Computed values

crystal  system  functional  ionization energy [eV]
MgFeClBr₃  two-dimensional crystal, +4% uniaxial strain in its plane, at right angles to a shortest lattice vector  DFT-r2SCAN  5.66